r2SCAN predicts that K2O3Sn2 (space group P4_2/nnm) has a D_calc of 4.05 g/cc, an E_compound − E_competing phases of -50 meV per atom and a cohesive energy (E_coh) of 3.96 eV per atom. When K2O3Sn2 (rhombohedral, R-3m) is measured, the density is 3.98 g/cm³.
HSEsol gives Cu16TcB15S32 (space group P-4) a volume of 14.1 Å³ per atom.
r2SCAN predicts that Pd16Ta3Ti9 (space group P4/mmm) has a D_calc of 10.13 g/cc, a cohesive energy (E_coh) of 5.25 eV per atom and a density of states at the Fermi level of 0.717 per eV per atom.
r2SCAN gives a (0 0 1)-oriented Ca2NiSi3 surface (space group Fddd) (spin-restricted) an E_surf of 1.26 J/m².
r2SCAN predicts that CrSnF7 (space group Imma) has a shear modulus of 22 GPa and a tensile modulus of 54 GPa.
r²SCAN+rVV10 gives AsBa4LaS16Sr12 (space group I4/m) a heat of formation of -2.41 eV per atom.
HSE06 predicts that N2SrZr (space group P4/nmm) has a calculated Eg^dir of 2.31 eV and a calculated band gap in the presence of spin-orbit coupling of 2.28 eV.
PBEsol gives Y3OsC (space group Cmcm) a shear modulus of 36 GPa and a tensile modulus of 96 GPa.